First-principles data

At the LDA level, the Co-Ir-Ni compound Co₆IrNi [P-6m2] (remark: doubtful: it includes the strain energy of another functional's geometry) shows a formation energy of 0.04 eV per atom.
According to PBEsol, Hg2Mg3S4Se [R3m] (-2% biaxial strain in the (0001) plane) (remark: doubtful: the gap is so narrow that the bands may be crossed or inverted) has a theoretical band gap of 0.14 eV.
At the r²SCAN level, the iron zinc telluride FeZnTe₂ [R3m] (remark: not the ground state) shows a N(EF) of 1.476 states/eV per atom, a mean Fermi speed of 1.240 10⁵ m/s, a spin polarisation near the Fermi level of -85.28 % and a largest on-site spin moment of 3.188 μ_B.
According to HSE06, AgGeAs [P42/mmc] has a theoretical band gap of 0.00 eV.
At the PBE level, the titanium molybdenum silicide TiMoSi₂ [Pmmm] shows a cell volume per atom of 14.4 Å^3/atom.
According to SevenNet-l3i5 (machine-learned potential), the strontium titanium niobium oxide Sr₃Ti₂NbO₉ [P4/mmm] has a cell volume per atom of 12.8 Å^3/atom.
According to PET-OMat-S (machine-learned potential), ordered W₀.₇₅Mo₀.₂₅Ge₀.₂₅Si₁.₇₅ [Cm] has a formation energy of -0.31 eV per atom.
At the PET-OMat-S (machine-learned potential) level, ordered Hf₀.₅Zr₀.₅MoN₂ [P-6m2] (-1% (0001) biaxial strain) shows an E(ε) − E(0) of 3.924 meV/atom and an average in-plane stress (tensile positive) of -5.843 GPa.